When SnCs4Te3Se in Pnma, #62 is calculated with an optimally tuned hybrid (PBE-based), the tuned share of exact exchange at short range is 35.9 % and the spread of the Wannier function that it's tuned on is 4.92 Å².

When InTh5As4 in Cmcm, #63 is calculated with r2SCAN, the density is 9.39 g/cm³, the energy above competing phases is 32 meV/atom, the cohesive energy is 5.69 eV/atom and the states at Fermi level is 0.66 per eV per atom.

We ran HSE06 on zinc molybdenum oxide in Cmcm, #63 and found that its calculated least direct gap is 5.21 eV. In experiments on ZnMoO4 (wolframite, P2/c), the band gap is 3.22 eV.

We ran r2SCAN on Pt2Si3 in R-3m, #166 and found that its volume is 16.4 Å³ per atom.

We ran r2SCAN on Ti2Si2SbAs in P4mm and found that its energy of formation is -0.55 eV per atom.

We ran r2SCAN on CaRb3IO6 in R-3c, #167 and found that its volume is 18.3 Å³ per atom.

We ran r2SCAN on ZrHf3C4 in Cmmm, #65 and found that its volume is 12.6 Å³ per atom.

We ran r2SCAN on Ni2La3Si2 in Immm, #71 and found that its shear modulus is 24 GPa and its Young's modulus is 65 GPa.

We ran r2SCAN on Sc2PS in R-3m, #166 and found that its density is 3.47 g/cm³, its energy above competing phases is -4 meV/atom, its cohesive energy is 5.56 eV/atom and its states at Fermi level is 0.37 per eV per atom.

When the (102) surface plane of Al2Ir2Ca in I4/mmm, #139 is calculated with r2SCAN, the surface energy is 1.46 J/m².

We ran r2SCAN on the (0001) surface plane of LaCa3N3 in P63/mmc, #194 and found that its surface energy is 0.97 J/m².

We ran the study of doping limits (r2SCAN, against HSE06's band edges) on Ge3As4 in P-43m, #215 and found that its n-type doping limit below the conduction-band bottom is -0.69 eV, its p-type doping limit above the valence-band top is -0.10 eV and its lower doping limit is -0.69 eV.